First-principles data

Formula & Case & Method & Result \\
\hline
H-terminated Si$_{0.5}$Ge$_{0.5}$(100)-(2×1) (one H per dimer atom) after addition of 1.6 HCl per nm² & recoil ejection of H from the surface, PKA: H with 1 H–Ge bond to the surface, depth from topmost atom: 0.49 Å, E$_{PKA}$ = 3.315 eV, direction: outward normal, cell: 1.22 nm², temperature: 0 K, one trajectory & r2SCAN molecular dynamics & elevation of H relative to its starting height at an elapsed time of 2.26 fs 0.53 Å; elevation of H relative to its starting height at an elapsed time of 5.29 fs 1.05 Å; elevation of H relative to its starting height at an elapsed time of 9.86 fs 1.56 Å; elevation of H relative to its starting height at an elapsed time of 16.39 fs 2.06 Å \\
GaN(10-10), with one F on each top Ga and one H on each top N & recoil ejection of H from the surface, kick along the outward normal to the H atom, which has 1 H-N bond to the surface and lies 0.65 Å below the highest atom, 0.99 nm² cell at 0 K, one trajectory after a recoil of 5.469 eV & r2SCAN molecular dynamics & elevation of H relative to its starting height at an elapsed time of 1.79 fs 0.53 Å; elevation of H relative to its starting height at an elapsed time of 4.33 fs 1.05 Å; elevation of H relative to its starting height at an elapsed time of 8.36 fs 1.56 Å; elevation of H relative to its starting height at an elapsed time of 14.17 fs 2.07 Å; elevation of H relative to its starting height at an elapsed time of 21.49 fs 2.58 Å \\